Task: estimate the DFT-HSE06 result for interstitial H near the interface of SiO2 with GaN of either polarity (1.6 Å into the amorphous SiO2 from interface 1, the Ga face, (0001), of GaN against SiO2, bonded to 1 O at charge +1, bonded to 1 Ga at charge -1) (remark: one site in one model; a metastable level; the H stays a proton, with its electrons on the stack's own atoms; this method missed its lab check).
Answer: transition level above valence band of amorphous SiO2 (0/-1) 2.96 eV and transition level below conduction band of amorphous SiO2 (0/-1) 4.51 eV

Q: What does DFT-HSE06 give for interstitial carbon near the interfaces of SiO2 with the two polar faces of 4H-SiC (model 3) (a-SiO2 on 4H-SiC(0001), Si face, interface 1, 4.8 Å into the SiO2, neighbours 1 O, 1 Si at q = +2, 1 O, 2 Si at q = -2) (remark: one site in one model; one charge is only metastable; includes a wider rearrangement of the stack; the defect moves or rebonds away from this site; its depth differs with its charge; this method missed its lab check)?
A: The transition level above valence band of amorphous SiO2 (0/-1) is 6.06 eV and the transition level below conduction band of amorphous SiO2 (0/-1) is 1.41 eV.

Q: What does DFT-HSE06 give for Zn on Si's site near the interface of amorphous SiO2 on amorphous InGaZnO4 (1.0 Å into the amorphous SiO2 from interface 1, at a site bonded to 4 O) (remark: one site in one model; includes a wider rearrangement of the stack; involves a charge at which the stack's own anions bond to each other; not converged with the cell's size; this method missed its lab check)?
A: The transition level above valence band of amorphous SiO2 (+1/-2) is 2.05 eV and the transition level below conduction band of amorphous SiO2 (+1/-2) is 5.42 eV.

Q: What does DFT-HSE06 give for N interstitial near the SiO2/Si3N4 interface (1.2 Å from interface 1 in a-SiO2, bonded to 1 N for q = +3 and to 3 Si for q = -3) (remark: one site in one model; the defect moves or rebonds away from this site; its depth differs with its charge; this method missed its lab check)?
A: The transition level above valence band of amorphous SiO2 (0/-1) is 3.90 eV and the transition level below conduction band of amorphous SiO2 (0/-1) is 3.57 eV.

Task: estimate the DFT-HSE06 result for substitutional N on the O site near the interface of SiO2 on the polar faces of Al0.25Ga0.75N (5.6 Å into amorphous SiO2 from interface 1 (metal-polar Al0.25Ga0.75N(0001)/SiO2), site bonded to 2 Si) (remark: one site in one model; this method missed its lab check).
Answer: transition level above valence band of amorphous SiO2 (0/-1) 3.57 eV and transition level below conduction band of amorphous SiO2 (0/-1) 3.90 eV

Q: What does DFT-HSE06 give for the O interstitial at the SiO2/Si0.75Ge0.25(110) interface (Si0.75Ge0.25 strained to Si) (Si0.75Ge0.25, 1.8 Å from interface 1, bonding to Si: 2 at charge 0, 2 at charge -2) (remark: one site in one model; one charge is only metastable; this method missed its lab check)?
A: The transition level above valence band of amorphous SiO2 (0/-2) is 5.71 eV, the transition level below conduction band of amorphous SiO2 (0/-2) is 1.77 eV, the transition level above valence band of Si0.75Ge0.25 (-1/-2) is 1.25 eV, the transition level below conduction band of Si0.75Ge0.25 (-1/-2) is -0.35 eV, the transition level above valence band of amorphous SiO2 (-1/-2) is 5.06 eV and the transition level below conduction band of amorphous SiO2 (-1/-2) is 2.41 eV.